Relaxed structures from a DFT study of Sn(NMe2)4 adsorbed on Si(100)-(2×1), with one F on each dimer atom

They can include metastable forms and reference structures, such as a clean host or a free molecule. Learned potentials proposed many of the starting structures, and made any amorphous part.

A slab (C8F8H40N4Si56Sn), relaxed in r2SCAN+rVV10 with the first 32 atoms held:
117
Lattice="10.8715 0 0 0 10.8715 0 0 0 34" pbc="T T F"
H 0.805 0.805 5.004
H 6.24 0.804 5
H 1.912 1.912 5.004
H 7.35 1.914 5
H 3.523 3.523 5.004
H 8.957 3.522 5
H 4.63 4.63 5.004
H 10.068 4.632 5
H 0.804 6.24 5
H 6.241 6.241 5.004
H 7.348 7.348 5.004
H 1.914 7.35 5
H 3.522 8.957 5
H 8.959 8.959 5.004
H 4.632 10.068 5
H 10.066 10.066 5.004
Si 0 0 5.927
Si 5.436 0 5.927
Si 2.718 2.718 5.927
Si 8.154 2.718 5.927
Si 0 5.436 5.927
Si 5.436 5.436 5.927
Si 2.718 8.154 5.927
Si 8.154 8.154 5.927
Si 4.077 1.359 7.286
Si 9.513 1.359 7.286
Si 1.359 4.077 7.286
Si 6.795 4.077 7.286
Si 4.077 6.795 7.286
Si 9.513 6.795 7.286
Si 1.359 9.513 7.286
Si 6.795 9.513 7.286
Si 8.13 0.023 8.634
Si 5.448 2.705 8.641
Si 10.853 2.741 8.647
Si 2.702 5.449 8.646
Si 8.18 5.416 8.645
Si 0.031 8.12 8.639
Si 5.415 8.172 8.639
Si 2.731 10.863 8.65
Si 4.072 4.071 9.948
Si 6.789 6.789 9.924
Si 9.517 9.509 9.897
Si 1.373 1.391 9.952
Si 6.79 1.368 10.055
Si 9.531 4.09 10.079
Si 1.354 6.769 10.078
Si 4.064 9.501 10.061
Si 10.863 0 11.22
Si 8.164 8.154 11.223
Si 2.709 2.757 11.323
Si 5.434 5.436 11.264
Si 5.423 0.002 11.426
Si 8.145 2.739 11.44
Si 0.048 5.394 11.514
Si 2.719 8.123 11.459
Si 9.574 1.327 12.675
Si 4.013 1.38 12.728
Si 6.716 4.119 12.733
Si 4.14 6.72 12.747
Si 9.451 6.839 12.698
Si 1.27 9.543 12.685
Si 6.861 9.481 12.663
Si 1.538 4.098 12.888
Si 2.191 0.456 13.889
Si 0.516 2.207 13.879
Si 4.931 3.155 13.948
Si 7.644 5.943 13.909
Si 5.966 7.691 13.872
Si 10.295 8.693 13.88
Si 8.63 10.421 13.869
Si 3.425 5.059 14.298
H 2.128 7.685 14.67
H 0.418 5.833 14.775
F 0.033 2.437 15.414
F 5.494 2.648 15.376
F 4.703 5.41 15.449
F 8.096 5.576 15.415
F 5.61 8.195 15.371
F 10.596 8.38 15.442
F 8.245 10.783 15.389
F 2.539 10.853 15.397
C 2.503 7.3 15.623
C 0.898 5.509 15.705
N 2.338 5.816 15.677
H 3.55 7.572 15.733
H 0.731 4.444 15.834
H 3.164 2.346 16.227
H 1.912 7.766 16.411
H 0.422 6.05 16.523
H 1.674 2.837 17.067
H 6.432 6.842 17.099
C 2.703 2.506 17.214
H 6.217 5.122 17.428
H 2.663 1.523 17.697
H 5.401 2.671 17.706
Sn 3.228 5.405 17.751
C 6.16 6.115 17.87
N 3.428 3.433 18.057
H 0.226 7.425 18.177
H 4.793 8.495 18.223
N 4.846 6.365 18.443
C 4.712 2.921 18.519
H 10.69 4.942 18.563
H 1.811 8.082 18.618
H 6.907 6.176 18.673
N 1.655 5.994 18.886
C 1.073 7.321 18.875
C 4.72 7.706 18.986
H 4.533 2.01 19.102
H 5.191 3.648 19.176
H 1.145 3.996 19.282
C 0.678 4.981 19.251
H 3.778 7.812 19.525
H 5.53 7.872 19.705
H 0.689 7.56 19.876
H 0.283 5.198 20.252

A slab (C8F8H40N4Si56Sn), relaxed in r2SCAN+rVV10 with the first 32 atoms held:
117
Lattice="10.8715 0 0 0 10.8715 0 0 0 34" pbc="T T F"
H 0.805 0.805 5.004
H 6.24 0.804 5
H 1.912 1.912 5.004
H 7.35 1.914 5
H 3.523 3.523 5.004
H 8.957 3.522 5
H 4.63 4.63 5.004
H 10.068 4.632 5
H 0.804 6.24 5
H 6.241 6.241 5.004
H 7.348 7.348 5.004
H 1.914 7.35 5
H 3.522 8.957 5
H 8.959 8.959 5.004
H 4.632 10.068 5
H 10.066 10.066 5.004
Si 0 0 5.927
Si 5.436 0 5.927
Si 2.718 2.718 5.927
Si 8.154 2.718 5.927
Si 0 5.436 5.927
Si 5.436 5.436 5.927
Si 2.718 8.154 5.927
Si 8.154 8.154 5.927
Si 4.077 1.359 7.286
Si 9.513 1.359 7.286
Si 1.359 4.077 7.286
Si 6.795 4.077 7.286
Si 4.077 6.795 7.286
Si 9.513 6.795 7.286
Si 1.359 9.513 7.286
Si 6.795 9.513 7.286
Si 8.131 0.024 8.634
Si 5.448 2.706 8.641
Si 10.856 2.738 8.64
Si 8.162 5.424 8.65
Si 2.704 5.453 8.646
Si 0.034 8.123 8.638
Si 5.413 8.174 8.647
Si 2.739 10.845 8.646
Si 1.368 1.364 9.929
Si 4.08 4.081 9.947
Si 9.517 9.507 9.896
Si 6.762 6.782 9.953
Si 6.783 1.362 10.054
Si 9.524 4.089 10.058
Si 1.386 6.803 10.077
Si 4.064 9.495 10.082
Si 8.155 8.162 11.221
Si 0.002 10.857 11.223
Si 2.722 2.72 11.271
Si 5.392 5.446 11.321
Si 5.415 0.01 11.446
Si 8.15 2.729 11.421
Si 0.027 5.439 11.453
Si 2.762 8.106 11.517
Si 9.539 1.287 12.656
Si 4.041 1.44 12.747
Si 1.423 4.018 12.739
Si 6.773 4.142 12.718
Si 9.484 6.884 12.687
Si 6.828 9.448 12.677
Si 1.318 9.575 12.702
Si 4.055 6.614 12.893
Si 2.204 0.52 13.909
Si 0.451 2.19 13.859
Si 7.698 5.958 13.883
Si 5.947 7.639 13.887
Si 10.339 8.726 13.885
Si 8.608 10.39 13.872
Si 5.005 3.234 13.956
Si 3.087 4.714 14.291
H 0.48 6.036 14.766
H 2.418 7.687 14.772
F 2.555 0.09 15.427
F 10.811 2.544 15.354
F 5.514 2.728 15.405
F 2.718 3.41 15.4
F 8.171 5.574 15.383
F 5.716 8.128 15.416
F 10.658 8.415 15.442
F 8.245 10.779 15.391
C 0.886 5.633 15.698
N 2.373 5.787 15.717
C 2.689 7.23 15.73
H 0.611 4.584 15.783
H 3.746 7.389 15.924
H 5.39 5.463 16.082
H 0.449 6.199 16.523
H 2.102 7.729 16.499
H 1.568 1.77 17.055
C 5.764 5.492 17.113
H 3.966 1.784 17.237
H 6.501 6.298 17.165
H 6.283 4.541 17.296
Sn 2.862 4.941 17.765
C 1.475 2.25 18.033
H 0.576 2.867 18.021
N 4.682 5.76 18.039
C 3.862 2.217 18.238
N 2.655 3.026 18.39
H 0.923 7.922 18.417
H 4.755 2.808 18.454
H 2.677 7.83 18.711
H 1.336 1.462 18.783
H 10.439 5.676 18.893
H 3.821 1.395 18.962
N 1.68 6.006 19.002
C 1.706 7.454 19.036
C 5.149 5.838 19.415
C 0.446 5.449 19.518
H 5.856 6.671 19.51
H 0.529 4.367 19.62
H 5.667 4.925 19.748
H 4.313 6.025 20.092
H 1.544 7.795 20.067
H 0.25 5.859 20.516

A slab (C8F8H40N4Si56Sn), relaxed in r2SCAN+rVV10 with the first 32 atoms held:
117
Lattice="10.8715 0 0 0 10.8715 0 0 0 34" pbc="T T F"
H 0.805 0.805 5.004
H 6.24 0.804 5
H 1.912 1.912 5.004
H 7.35 1.914 5
H 3.523 3.523 5.004
H 8.957 3.522 5
H 4.63 4.63 5.004
H 10.068 4.632 5
H 0.804 6.24 5
H 6.241 6.241 5.004
H 7.348 7.348 5.004
H 1.914 7.35 5
H 3.522 8.957 5
H 8.959 8.959 5.004
H 4.632 10.068 5
H 10.066 10.066 5.004
Si 0 0 5.927
Si 5.436 0 5.927
Si 2.718 2.718 5.927
Si 8.154 2.718 5.927
Si 0 5.436 5.927
Si 5.436 5.436 5.927
Si 2.718 8.154 5.927
Si 8.154 8.154 5.927
Si 4.077 1.359 7.286
Si 9.513 1.359 7.286
Si 1.359 4.077 7.286
Si 6.795 4.077 7.286
Si 4.077 6.795 7.286
Si 9.513 6.795 7.286
Si 1.359 9.513 7.286
Si 6.795 9.513 7.286
Si 8.13 0.02 8.644
Si 5.455 2.694 8.647
Si 10.851 2.739 8.635
Si 8.168 5.422 8.641
Si 2.7 5.458 8.637
Si 5.42 8.172 8.646
Si 2.751 10.841 8.641
Si 0.013 8.14 8.652
Si 1.362 1.351 9.905
Si 4.079 4.086 9.927
Si 6.795 6.797 9.943
Si 9.483 9.502 9.947
Si 6.78 1.339 10.076
Si 9.508 4.08 10.053
Si 1.38 6.809 10.064
Si 4.098 9.514 10.082
Si 10.87 0.002 11.229
Si 2.717 2.71 11.228
Si 5.428 5.445 11.267
Si 8.116 8.161 11.306
Si 8.134 2.724 11.433
Si 0.006 5.449 11.421
Si 2.753 8.15 11.478
Si 5.474 10.824 11.51
Si 9.543 1.299 12.677
Si 4.028 1.418 12.701
Si 1.397 4.02 12.673
Si 6.753 4.155 12.714
Si 9.493 6.859 12.704
Si 1.319 9.591 12.704
Si 4.168 6.741 12.778
Si 6.782 9.333 12.873
Si 2.166 0.577 13.882
Si 0.448 2.249 13.87
Si 4.941 3.223 13.903
Si 3.199 4.901 13.882
Si 7.728 5.934 13.923
Si 10.394 8.668 13.897
Si 8.66 10.355 13.876
Si 5.854 7.469 14.312
H 4.93 10.415 14.603
H 3.136 8.709 14.774
F 8.28 5.304 15.301
F 2.456 0.275 15.446
F 0.083 2.627 15.391
F 5.308 2.786 15.415
F 2.733 5.223 15.401
F 10.815 8.288 15.414
F 8.397 10.831 15.408
F 5.553 6.243 15.521
C 5.274 10.052 15.578
C 3.588 8.353 15.704
N 5.063 8.597 15.68
H 6.326 10.3 15.693
H 3.384 7.293 15.823
H 4.685 10.56 16.339
H 3.141 8.914 16.527
H 4.375 4.563 17.153
N 7.737 7.671 17.35
H 9.407 6.425 17.513
H 9.474 8.823 17.474
H 7.995 9.772 17.452
H 7.875 5.572 17.564
Sn 5.721 7.81 17.65
H 2.592 6.144 17.718
H 5.983 4.773 17.846
C 8.443 8.859 17.839
H 6.11 0.081 17.88
C 8.382 6.473 17.895
C 4.92 4.911 18.036
N 4.616 6.295 18.371
C 3.186 6.493 18.572
H 2.952 7.544 18.745
H 4.641 4.271 18.883
H 8.473 8.922 18.938
N 5.178 9.334 18.887
C 5.719 10.681 18.857
H 8.431 6.481 18.995
H 4.933 0.536 19.108
H 2.861 5.927 19.455
H 6.531 10.812 19.588
C 4.764 8.989 20.24
H 4.499 7.936 20.32
H 3.893 9.588 20.538
H 5.564 9.19 20.969

A slab (C8F8H40N4Si56Sn), relaxed in r2SCAN+rVV10 with the first 32 atoms held:
117
Lattice="10.8715 0 0 0 10.8715 0 0 0 34" pbc="T T F"
H 0.805 0.805 5.004
H 6.24 0.804 5
H 1.912 1.912 5.004
H 7.35 1.914 5
H 3.523 3.523 5.004
H 8.957 3.522 5
H 4.63 4.63 5.004
H 10.068 4.632 5
H 0.804 6.24 5
H 6.241 6.241 5.004
H 7.348 7.348 5.004
H 1.914 7.35 5
H 3.522 8.957 5
H 8.959 8.959 5.004
H 4.632 10.068 5
H 10.066 10.066 5.004
Si 0 0 5.927
Si 5.436 0 5.927
Si 2.718 2.718 5.927
Si 8.154 2.718 5.927
Si 0 5.436 5.927
Si 5.436 5.436 5.927
Si 2.718 8.154 5.927
Si 8.154 8.154 5.927
Si 4.077 1.359 7.286
Si 9.513 1.359 7.286
Si 1.359 4.077 7.286
Si 6.795 4.077 7.286
Si 4.077 6.795 7.286
Si 9.513 6.795 7.286
Si 1.359 9.513 7.286
Si 6.795 9.513 7.286
Si 8.134 0.022 8.643
Si 5.454 2.703 8.641
Si 10.851 2.739 8.642
Si 8.169 5.419 8.644
Si 2.699 5.457 8.645
Si 0.026 8.133 8.642
Si 5.417 8.171 8.645
Si 2.74 10.842 8.64
Si 1.363 1.352 9.916
Si 4.078 4.08 9.933
Si 6.789 6.791 9.94
Si 9.518 9.513 9.923
Si 6.793 1.365 10.065
Si 9.517 4.09 10.067
Si 1.364 6.797 10.076
Si 4.071 9.498 10.075
Si 0.004 0.002 11.25
Si 2.714 2.71 11.239
Si 8.167 8.152 11.249
Si 5.418 5.445 11.278
Si 5.432 10.868 11.445
Si 8.148 2.739 11.45
Si 0.011 5.438 11.467
Si 2.727 8.134 11.492
Si 9.568 1.324 12.702
Si 4.023 1.414 12.709
Si 1.453 4.028 12.709
Si 6.74 4.151 12.732
Si 9.463 6.859 12.736
Si 6.848 9.451 12.697
Si 1.304 9.574 12.733
Si 4.119 6.704 12.797
Si 2.21 0.523 13.917
Si 0.503 2.239 13.894
Si 4.966 3.188 13.933
Si 5.943 7.663 13.933
Si 10.336 8.704 13.92
Si 8.63 10.405 13.892
Si 3.24 4.874 14.043
Si 7.669 5.94 13.958
H 1.609 6.869 15.023
F 2.591 0.154 15.44
F 0.103 2.627 15.408
F 5.442 2.662 15.382
F 8.229 5.449 15.384
F 5.496 8.305 15.356
F 8.251 10.822 15.402
F 10.684 8.407 15.469
N 2.687 5.185 15.631
H 0.581 5.539 15.607
C 1.541 6.061 15.756
F 5.606 5.779 16.007
H 8.078 8.227 16.135
H 3.748 3.666 16.627
C 2.823 4.232 16.722
H 1.53 6.522 16.746
H 1.98 3.529 16.766
H 3.754 9.002 16.773
H 6.329 9.966 17.049
C 8.183 7.966 17.206
H 8.55 6.941 17.263
H 6.262 3.774 17.356
H 2.14 8.59 17.352
H 8.953 8.633 17.609
C 3.195 8.676 17.647
H 2.862 4.775 17.67
Sn 5.524 6.703 17.762
N 6.957 8.125 17.957
C 6.527 9.514 18.03
N 3.684 7.403 18.143
C 6.54 3.946 18.393
H 7.634 4.064 18.439
H 3.254 9.472 18.404
H 7.317 10.103 18.509
H 5.627 9.601 18.641
N 5.823 5.089 18.939
H 6.282 3.048 18.969
H 1.911 6.813 19.105
C 2.98 6.944 19.324
H 3.372 5.982 19.659
H 3.054 7.658 20.159
C 6.234 5.39 20.301
H 7.311 5.594 20.397
H 5.694 6.258 20.689
H 5.998 4.538 20.951

A slab (C8F8H40N4Si56Sn), relaxed in r2SCAN+rVV10 with the first 32 atoms held:
117
Lattice="10.8715 0 0 0 10.8715 0 0 0 34" pbc="T T F"
H 0.805 0.805 5.004
H 6.24 0.804 5
H 1.912 1.912 5.004
H 7.35 1.914 5
H 3.523 3.523 5.004
H 8.957 3.522 5
H 4.63 4.63 5.004
H 10.068 4.632 5
H 0.804 6.24 5
H 6.241 6.241 5.004
H 7.348 7.348 5.004
H 1.914 7.35 5
H 3.522 8.957 5
H 8.959 8.959 5.004
H 4.632 10.068 5
H 10.066 10.066 5.004
Si 0 0 5.927
Si 5.436 0 5.927
Si 2.718 2.718 5.927
Si 8.154 2.718 5.927
Si 0 5.436 5.927
Si 5.436 5.436 5.927
Si 2.718 8.154 5.927
Si 8.154 8.154 5.927
Si 4.077 1.359 7.286
Si 9.513 1.359 7.286
Si 1.359 4.077 7.286
Si 6.795 4.077 7.286
Si 4.077 6.795 7.286
Si 9.513 6.795 7.286
Si 1.359 9.513 7.286
Si 6.795 9.513 7.286
Si 8.131 0.021 8.641
Si 5.452 2.702 8.642
Si 10.854 2.738 8.645
Si 8.181 5.416 8.642
Si 2.698 5.454 8.643
Si 0.022 8.129 8.643
Si 5.416 8.175 8.642
Si 2.735 10.855 8.643
Si 1.363 1.364 9.936
Si 4.077 4.079 9.935
Si 6.799 6.793 9.922
Si 9.511 9.511 9.921
Si 6.793 1.365 10.066
Si 9.523 4.083 10.075
Si 1.357 6.786 10.074
Si 4.067 9.509 10.066
Si 5.44 5.446 11.249
Si 10.865 10.869 11.246
Si 2.714 2.73 11.271
Si 8.155 8.154 11.25
Si 5.421 0.008 11.446
Si 8.156 2.727 11.454
Si 0.017 5.425 11.49
Si 2.719 8.139 11.46
Si 9.578 1.317 12.712
Si 4.013 1.413 12.73
Si 6.734 4.135 12.718
Si 4.122 6.709 12.725
Si 9.45 6.849 12.733
Si 6.838 9.468 12.702
Si 1.289 9.557 12.71
Si 1.445 4.02 12.783
Si 2.216 0.472 13.921
Si 4.954 3.196 13.943
Si 7.628 5.95 13.923
Si 5.919 7.667 13.894
Si 10.326 8.689 13.911
Si 8.632 10.399 13.897
Si 0.505 2.203 13.956
Si 3.255 4.906 14.03
H 1.068 6.31 15.016
F 2.699 10.697 15.328
F 10.829 2.635 15.407
F 5.486 2.746 15.398
F 7.997 5.575 15.445
F 5.545 8.105 15.404
F 8.253 10.773 15.418
H 2.331 7.486 15.453
F 10.624 8.356 15.463
N 2.866 5.425 15.62
C 1.899 6.5 15.702
F 2.659 2.378 15.832
H 0.173 10.782 16.271
H 5.756 0.406 16.465
H 4.578 4.644 16.561
C 3.875 5.47 16.672
H 4.436 6.413 16.666
H 1.481 6.567 16.71
H 2.058 9.148 17.112
H 4.555 10.115 17.054
H 1.186 4.162 17.157
C 0.132 0.198 17.337
C 5.263 0.012 17.364
H 10.599 1.208 17.396
H 3.392 5.355 17.647
Sn 2.737 1.607 17.679
H 6.112 2.512 17.759
H 10.292 10.385 17.814
N 1.413 0.111 18.01
H 6.035 10.402 17.977
N 4.604 1.051 18.144
C 1.91 9.619 18.092
C 1.091 4.026 18.235
H 0.11 3.572 18.445
C 5.532 2.083 18.586
H 1.183 9.011 18.645
H 2.854 9.592 18.64
N 2.21 3.246 18.745
H 1.094 5.017 18.708
H 4.998 2.894 19.086
H 6.241 1.65 19.303
C 2.086 2.999 20.175
H 1.156 2.477 20.449
H 2.927 2.404 20.539
H 2.1 3.956 20.712

A slab (C8F8H40N4Si56Sn), relaxed in r2SCAN+rVV10 with the first 32 atoms held:
117
Lattice="10.8715 0 0 0 10.8715 0 0 0 34" pbc="T T F"
H 0.805 0.805 5.004
H 6.24 0.804 5
H 1.912 1.912 5.004
H 7.35 1.914 5
H 3.523 3.523 5.004
H 8.957 3.522 5
H 4.63 4.63 5.004
H 10.068 4.632 5
H 0.804 6.24 5
H 6.241 6.241 5.004
H 7.348 7.348 5.004
H 1.914 7.35 5
H 3.522 8.957 5
H 8.959 8.959 5.004
H 4.632 10.068 5
H 10.066 10.066 5.004
Si 0 0 5.927
Si 5.436 0 5.927
Si 2.718 2.718 5.927
Si 8.154 2.718 5.927
Si 0 5.436 5.927
Si 5.436 5.436 5.927
Si 2.718 8.154 5.927
Si 8.154 8.154 5.927
Si 4.077 1.359 7.286
Si 9.513 1.359 7.286
Si 1.359 4.077 7.286
Si 6.795 4.077 7.286
Si 4.077 6.795 7.286
Si 9.513 6.795 7.286
Si 1.359 9.513 7.286
Si 6.795 9.513 7.286
Si 8.129 0.021 8.639
Si 5.45 2.701 8.644
Si 10.854 2.738 8.647
Si 2.701 5.449 8.642
Si 8.173 5.419 8.643
Si 0.028 8.123 8.64
Si 5.415 8.182 8.645
Si 2.737 10.856 8.642
Si 1.369 1.365 9.937
Si 4.071 4.073 9.944
Si 6.792 6.798 9.927
Si 9.511 9.503 9.908
Si 6.788 1.361 10.065
Si 9.51 4.079 10.07
Si 1.367 6.782 10.071
Si 4.079 9.528 10.073
Si 8.163 8.152 11.249
Si 10.866 10.86 11.227
Si 2.724 2.712 11.291
Si 5.432 5.446 11.254
Si 2.732 8.148 11.449
Si 5.426 0.026 11.478
Si 8.134 2.727 11.452
Si 0.015 5.415 11.468
Si 9.557 1.294 12.681
Si 6.705 4.13 12.724
Si 4.137 6.742 12.732
Si 9.472 6.842 12.716
Si 6.857 9.467 12.709
Si 1.302 9.556 12.689
Si 4.04 1.448 12.796
Si 1.42 4.007 12.763
Si 2.207 0.477 13.9
Si 0.484 2.163 13.905
Si 7.664 5.922 13.897
Si 5.981 7.648 13.899
Si 10.371 8.661 13.905
Si 8.665 10.371 13.902
Si 4.877 3.321 14.001
Si 3.109 5.063 14.029
H 3.337 7.694 15.218
F 10.846 2.442 15.412
F 5.508 2.964 15.444
F 8.042 5.551 15.418
N 2.419 5.804 15.419
F 5.698 8.04 15.441
F 10.737 8.303 15.436
F 2.54 10.787 15.388
F 8.303 10.764 15.422
F 2.905 2.533 15.741
H 1.079 4.235 15.849
H 5.402 10.815 15.899
C 2.867 7.069 15.977
C 1.445 5.157 16.288
H 0.597 5.833 16.447
H 2 7.612 16.363
H 3.585 6.937 16.794
C 5.613 0.259 16.936
H 10.764 0.403 16.903
H 6.074 1.245 16.905
H 4.239 4.589 16.976
H 3.612 9.302 17.058
H 1.879 4.91 17.265
H 6.346 10.423 17.338
H 1.192 10.186 17.417
Sn 3.09 1.754 17.585
C 0.532 0.114 17.75
N 4.439 0.259 17.793
H 10.615 2.67 17.945
H 5.58 4.09 18.021
C 4.523 4.394 18.01
C 3.916 9.789 17.992
N 1.284 1.235 18.291
H 4.701 9.171 18.445
H 10.746 10.581 18.529
N 3.628 3.417 18.608
H 4.446 5.337 18.567
C 0.41 2.31 18.74
H 3.066 9.806 18.677
H 0.998 3.153 19.107
H 10.653 1.947 19.564
C 3.981 3.143 19.995
H 5.003 2.754 20.118
H 3.289 2.418 20.432
H 3.904 4.068 20.579
